[SevenNet-l3i5 (machine-learned potential)] löllingite-type ruthenium diarsenide (remark: without LO-TO splitting): highest-frequency Γ mode without LO–TO splitting = 293 cm^-1
[PBEsol+D3] 4H-stannic selenide, -3% (0001) biaxial strain (remark: doubtful: the gap is so narrow that the bands may be crossed or inverted): computed E_gap = 0.1 eV; vs experiment: SnSe2 (P-3m1): band gap = 1.0 eV (n-type)
[MACE-MPA-0 (machine-learned potential)] monoclinic TaMoO4 (P2_1/c, no. 14): Hill shear modulus = 104.2 GPa, E_Hill = 271.1 GPa, VRH Poisson's ratio = 0.301, longitudinal wave speed c_L in a polycrystal = 6.652 km/s, isotropic aggregate V_S = 3.548 km/s, θ_D from elastic constants = 524.3 K
[WC] orthorhombic W3MoO12 (Pmm2, no. 25): atomic volume = 14 Å³ per atom
[vdW-DF-C09] TaNbSb2O10 (Pm), -2.4% biaxial strain in the (001) plane: computed E_gap = 1.1 eV
[GGA-PBE] Ge2ZrTiO6 (R3m), -1.2% uniaxial strain along [0001]: computed direct band gap = 2.595 eV
[AM05] trigonal InAlBN3 (P3m1, no. 156): atomic volume = 10 Å³ per atom
[PBE+U] orthorhombic TiVO4 (Pmn2_1, no. 31), +1.5% (001) biaxial strain: maximum local spin moment = 1.044 Bohr magnetons
[HSEsol] Pb2GeSe3 (P3m1), P3m1 order with 33% unlike pairs (remark: doubtful: the cells may differ in a second way, such as a distortion that only some of them made, so their differences needn't come from the stated change): computed E_gap = 0.4 eV
[GGA-PBE] rhombohedral NaNbO3 (sodium metaniobate) (R3m, no. 160), -0.75% (0001) biaxial strain: length of lattice vector a = 5.589 angstrom, lattice parameter c = 7.013 angstrom, crystal density = 4.303 g/cm^3, longest O–neighbour distance in the first coordination sphere = 2.113 angstrom, strain perpendicular to the (0001) plane = 0.630 %; vs experiment: unstrained NaNbO3 (lueshite, Pbcm): density = 4.44 g/cm³
[GGA-PBEsol] trigonal GaAlAs2 (P3m1, no. 156), +1.5% (0001) biaxial strain: electron effective mass m* = 0.09 m0
[HSEsol] monoclinic SbGaAl2N4 (Pm, no. 6): computed direct band gap = 1.945 eV